Calculated properties

Al3Sc (scandium trialuminide) (space group Pm-3m), F in an interstitial position (F_i) by RPBE + defect scattering theory (remark: not checked against measurements) => residual resistivity in the dilute limit 12.2 μΩ cm per at.%
a single Co adatom on fcc Co(100) by r²SCAN+rVV10 (remark: this method missed its lab check on barriers) => hopping diffusion barrier in the easiest direction 0.597 eV, barrier for exchange with a surface atom 1.726 eV
hydroxylated m-ZrO2(-111) slab carrying 4.5 bridging OH per nm², reaction Ru(tmm)(CO)3 → Ru(tmm)(CO)2* + CO (Ru(tmm)(CO)3 = tricarbonyl(trimethylenemethane)ruthenium) at a full inhibitor layer of acetylacetone (enol) (bound by Hacac + OH* → C5H7O2* + H2O; 3.0 per nm²), less one molecule per cell,, A = 1.33 nm², P = 10 Pa by transition-state theory on ωB97M-V//r²SCAN+rVV10 (remark: not checked against measurements; a spectator ligand has slipped on or left its metal; the reference layer relaxed to a lower form; with estimated vibrations) => log10 of the net rate per site in s⁻¹, ignoring competing reactions (150 °C) -16.8, log10 of the net rate per site in s⁻¹, ignoring competing reactions (250 °C) -13.8, log10 of the net rate per site in s⁻¹, ignoring competing reactions (350 °C) -11.6
non-crystalline In-Zn oxide of metal composition In:Zn = 1:3, In atom (bonded to 6 O; 2.81 Å from the defect) at an O vacancy holding two H (charge +2; as one H on metal and a hydroxyl; the missing O was bonded to 2 In and 2 Zn; nearest metals Zn at 1.8 Å, Zn at 2.3 Å, In at 2.5 Å, In at 2.6 Å and Zn at 2.8 Å) by DFT-r2SCAN (remark: not checked against measurements; a learned potential made the glass; without the cell's charged background, about 0.2 eV higher per unit of positive charge; with the core hole its sign may differ) => initial-state In 1s binding-energy shift (relative to its element's mean in the defect-free film) 0.22 eV, initial-state In 1s binding-energy shift (relative to the same atom without the defect) 0.14 eV
neutral Zr atom interacting with a neutral Re atom in vacuum, pair energy minus the sum of the isolated-atom energies, lowest state found by scalar-relativistic CCSD(T) (remark: not checked against measurements; lacks spin-orbit coupling, which matters here) => interaction energy (1.8 Å apart) -1.006 eV
bare Si(100) slab with p(2×2) dimer buckling, I atom (bonded to Si of the surface) of reacted HI (split into I (on Si) and H (on Si)), 0.85 nm⁻² coverage by r²SCAN+rVV10 (remark: other products may be lower) => bond length I-Si (to the surface) 2.47 Å, height above the adsorbate-free surface's top heavy atom 2.0 Å
adsorbed H2O on 4H-SiC(0001):H with every surface Si site bearing one H, adsorbed as the whole molecule, 1.02 per square nanometre by RPA@PBEsol//r²SCAN+rVV10 (remark: not checked against measurements) => adsorption energy (negative if bound) -0.05 eV
amorphous In-Ga-Zn oxide (In:Ga:Zn = 4:2:3), In atom (neighbours O at 2.05, 2.09, 2.12, 2.21 and 2.36 Å; nearest metal Ga at 3.34 Å; 2.26 Å from the defect) at an O vacancy (charge +1; the missing O was bonded to 3 In; nearest metals In at 1.9 Å, In at 2.2 Å, In at 2.3 Å, Ga at 3.0 Å and Zn at 3.1 Å) by DFT-r2SCAN (remark: a learned potential made the glass; it may ionize in a larger cell; this form is never the stable one in HSE06) => net s spin on the atom (in its PAW sphere) 0.011 electrons, net p spin on the atom (in its PAW sphere) 0.010 electrons, net d spin on the atom (in its PAW sphere) 0.005 electrons